Computed values

crystal & method & CBO (InAs − In$_{0.9375}$Ga$_{0.0625}$As$_{0.75}$P$_{0.25}$) [eV] & VBO (In$_{0.9375}$Ga$_{0.0625}$As$_{0.75}$P$_{0.25}$ − InAs) [eV] & calculated energy gap of In$_{0.9375}$Ga$_{0.0625}$As$_{0.75}$P$_{0.25}$ [eV] & calculated energy gap of InAs [eV] \\
\hline
In$_{0.9375}$Ga$_{0.0625}$As$_{0.75}$P$_{0.25}$/InAs interface grown on InAs(001) & HSE06 with spin–orbit coupling & -0.110 & -0.034 & 0.444 & 0.300 \\